## Co(CO)$_{3}$(NO) on Co/Si-terminated CoSi$_{2}$(110)
rev-vdW-DF2 results
remark: a bond is so stretched that an adsorbate may be little more than its pieces; a ligand is bound by another atom than usual
nitrogen–oxygen bond length in the adsorbate: 1.30 Å